Q: What does LAK ΔSCF on r²SCAN geometries give for the metal atom (of those within 4 Å) whose 1s level changes most at an O vacancy (charge +2) in a-In–Ga–Zn–O with cation ratio In:Ga:Zn = 1:4:1 (remark: not checked against measurements; a learned potential made the glass; most sites include a lasting rearrangement of the glass)?
A: The 1σ scatter in ΔE$_{B}$(Ga 2p) over 21 sites where the atom is Ga is 0.42 eV and the 1σ scatter in ΔE$_{B}$(Zn 2p) over 8 sites where the atom is Zn is 0.38 eV.

Task: estimate the LAK ΔSCF on r²SCAN geometries result for the nearest metal to an H on metal at an O vacancy holding one H (charge +1) in a-InGaZnO$_{4}$ (cooling rate 3 K/ps) (remark: not checked against measurements; a learned potential made the glass; some sites include a lasting rearrangement of the glass).
Answer: 1σ scatter in ΔE$_{B}$(Ga 2p) over 10 sites where the atom is Ga 0.25 eV and 1σ scatter in ΔE$_{B}$(Zn 2p) over 9 sites where the atom is Zn 0.29 eV

Task: estimate the LAK ΔSCF on r²SCAN geometries result for the nearest metal to an H on metal at an O vacancy holding one H (charge +1) in amorphous InGaO_x (In/Ga = 1/1) (remark: not checked against measurements; a learned potential made the glass; some sites include a lasting rearrangement of the glass).
Answer: 1σ scatter in ΔE$_{B}$(Ga 2p) over 17 sites where the atom is Ga 0.29 eV

Q: What does LAK ΔSCF on r²SCAN geometries give for the nearest metal to an H on metal at an O vacancy holding one H (charge -1; with two electrons trapped on metals) in a-In–Ga–Zn–O with cation ratio In:Ga:Zn = 2:1:1 (remark: not checked against measurements; a learned potential made the glass; most sites may ionize in a larger cell; some sites aren't minima in HSE06; some sites include a lasting rearrangement of the glass; most sites are probably less stable than at charge +1)?
A: The 1σ scatter in ΔE$_{B}$(Ga 2p) over 10 sites where the atom is Ga is 0.34 eV.

Q: What does HSE06 ΔSCF on r²SCAN geometries give for a metal with a share of the trapped electrons at interstitial H (charge -1; with two electrons trapped on metals) in amorphous In-Ga-Zn oxide (In:Ga:Zn = 1:3:2) (remark: not checked against measurements; a learned potential made the glass; some sites include a lasting rearrangement of the glass; most sites are probably less stable than at charge +1)?
A: The 1σ scatter in ΔE$_{B}$(Ga 2p) over 20 sites where the atom is Ga is 0.30 eV and the 1σ scatter in ΔE$_{B}$(Zn 2p) over 6 sites where the atom is Zn is 0.28 eV.

Q: What does r²SCAN ΔSCF give for the nearest metal to an H on metal at an O vacancy holding one H (charge -1; with two electrons trapped on metals) in amorphous GaZnO_x (Ga/Zn = 1/5) (remark: not checked against measurements; a learned potential made the glass; some sites may ionize in a larger cell; most sites are probably less stable than at charge +1)?
A: The 1σ scatter in ΔE$_{B}$(Ga 2p) over 4 sites where the atom is Ga is 0.37 eV.

Q: What does r²SCAN ΔSCF give for the nearest metal to an H on metal at an O vacancy holding one H (charge -1; with two electrons trapped on metals) in amorphous GaZnO_x (Ga/Zn = 1/2) (remark: not checked against measurements; a learned potential made the glass; some sites may ionize in a larger cell; some sites include a lasting rearrangement of the glass; most sites are probably less stable than at charge +1)?
A: The 1σ scatter in ΔE$_{B}$(Ga 2p) over 10 sites where the atom is Ga is 0.37 eV and the 1σ scatter in ΔE$_{B}$(Zn 2p) over 13 sites where the atom is Zn is 0.18 eV.

Q: What does LAK ΔSCF on r²SCAN geometries give for the nearest metal to an H on metal at an O vacancy holding one H (charge -1; with two electrons trapped on metals) in a-In–Ga–Zn–O with cation ratio In:Ga:Zn = 2:3:1 (remark: not checked against measurements; a learned potential made the glass; most sites may ionize in a larger cell; some sites aren't minima in HSE06; some sites include a lasting rearrangement of the glass; most sites are probably less stable than at charge +1)?
A: The 1σ scatter in ΔE$_{B}$(Ga 2p) over 21 sites where the atom is Ga is 0.32 eV.